| compound | symmetry | case | functional | remark | result |
|---|---|---|---|---|---|
| rhombohedral B2CaO6Y | R-3, no. 148 | using the BaYB2O6 cell parameters | r²SCAN | doubtful: the average over energy may be far from the value at the Fermi level itself, and can even change the other way | average DOS within approximately ±0.2 eV of the Fermi level 0.810 states/eV per atom |
| CsCl-type InPd | - | biaxially strained by -1% in the (111) plane | TM | - | average DOS within approximately ±0.2 eV of the Fermi level 0.320 states/eV per atom; Fermi-surface average of v_F 10.68 10⁵ m/s; E_strain 2.535 meV atom⁻¹; ⟨σ_∥⟩ (tension positive) -2.631 GPa |
| orthorhombic CaCoCuLa | Amm2, no. 38 | using the CaLaIrCu cell parameters | HSE06 | - | average DOS within approximately ±0.2 eV of the Fermi level 0.611 states/eV per atom; Fermi-surface average of v_F 3.800 10⁵ m/s |
| tetragonal HfSbTi | I4mm, no. 107 | - | LDA | - | average DOS within approximately ±0.2 eV of the Fermi level 1.028 states/eV per atom; Fermi-surface average of v_F 2.371 10⁵ m/s |